Calculated properties

Q: What does r²SCAN+rVV10 with HSE06 band edges give for Al on Ge's site in GeS (P21/m) (remark: The perfect crystal gains by a distortion that a defect or a carrier set off in another calculation, so it is probably unstable at 0 K, and these numbers are for the undistorted form)?
A: The charge-state transition level (1+/0) referenced to the VBM is 0.11 eV, the charge-state transition level (1+/0) under the CBM is 0.36 eV, the charge-state transition level (0/1-) referenced to the VBM is 0.17 eV and the charge-state transition level (0/1-) under the CBM is 0.29 eV.

Q: What does DFT-HSE06 give for the point defect O_Br in PbIBr (Pnma, No. 62)?
A: The charge-state transition level (1+/1-) referenced to the VBM is 0.81 eV and the charge-state transition level (1+/1-) under the CBM is 2.45 eV.

Q: What does r²SCAN with HSE06 band edges give for interstitial O in Pb3GeO5 (P21) (remark: further charges may be stable)?
A: The charge-state transition level (2+/1+) referenced to the VBM is 0.72 eV, the charge-state transition level (2+/1+) under the CBM is 2.58 eV, the charge-state transition level (1+/0) referenced to the VBM is 0.73 eV, the charge-state transition level (1+/0) under the CBM is 2.57 eV, the charge-state transition level (0/2-) referenced to the VBM is 1.45 eV and the charge-state transition level (0/2-) under the CBM is 1.86 eV.

Task: estimate the DFT-HSE06 result for the point defect Si_P in monoclinic GeP (C2/m, No. 12) (crystallographic site 4i, (x, y, z) = (0.34, 0, 0.32)).
Answer: charge-state transition level (0/1-) referenced to the VBM 0.04 eV and charge-state transition level (0/1-) under the CBM 1.08 eV

Task: estimate the DFT-HSE06 result for the point defect V_O in gamma-Ca2SiO4 (8d site (0.16, 0.56, 0.3)) (remark: further charges may be stable).
Answer: charge-state transition level (2+/0) referenced to the VBM 3.35 eV and charge-state transition level (2+/0) under the CBM 2.60 eV

Q: What does DFT-r2SCAN give for the (Li_Ga–S_O) defect complex in monoclinic Ga2O3?
A: The charge-state transition level (2+/0) referenced to the VBM is 1.48 eV and the charge-state transition level (0/2-) referenced to the VBM is 1.63 eV.

Task: estimate the r²SCAN+rVV10 with HSE06 band edges result for S on P's site in NaP15 (P-1) (site 2i at 0.11 0.91 0.35).
Answer: charge-state transition level (1+/0) referenced to the VBM 1.52 eV, charge-state transition level (1+/0) under the CBM 0.52 eV, charge-state transition level (0/1-) referenced to the VBM 1.71 eV and charge-state transition level (0/1-) under the CBM 0.33 eV

Task: estimate the DFT-HSE06 result for the point defect Si_Be in Na2BeSiO4 (P21/c, No. 14) (remark: further charges may be stable).
Answer: charge-state transition level (2+/0) referenced to the VBM 4.58 eV and charge-state transition level (2+/0) under the CBM 1.95 eV

Q: What does DFT-HSE06 give for the point defect Fe_Hf in Hf3SnO8 (P2, No. 3) (multiplicity 1, Wyckoff letter c, fractional position 0.5, 0.5, 0) (remark: further charges may be stable)?
A: The charge-state transition level (1-/2-) referenced to the VBM is 3.83 eV, the charge-state transition level (1-/2-) under the CBM is 1.68 eV, the charge-state transition level (2-/4-) referenced to the VBM is 5.06 eV and the charge-state transition level (2-/4-) under the CBM is 0.45 eV.

Task: estimate the DFT-HSE06 result for Cl on O's site next to a vacancy of Al in alpha-Al2O3 (R-3c) (remark: Cl_O–v_Al(+2) can rearrange into a lower defect; Cl_O–v_Al can rearrange into a lower defect).
Answer: charge-state transition level (2+/1+) referenced to the VBM 0.95 eV and charge-state transition level (2+/1+) under the CBM 7.16 eV

Q: What does DFT-HSE06 give for As on S's site in Se2S (C2)?
A: The charge-state transition level (0/1-) referenced to the VBM is 0.92 eV and the charge-state transition level (0/1-) under the CBM is 1.12 eV.

Task: estimate the DD-RSH-CAM result for the point defect V_O in PbUO2(SeO3)2 (Pmc21, No. 26) (multiplicity 4, Wyckoff letter c, fractional position 0.35, 0.35, 0.61) (remark: further charges may be stable).
Answer: charge-state transition level (2+/1+) referenced to the VBM 2.70 eV, charge-state transition level (2+/1+) under the CBM 2.68 eV, charge-state transition level (1+/0) referenced to the VBM 2.87 eV and charge-state transition level (1+/0) under the CBM 2.51 eV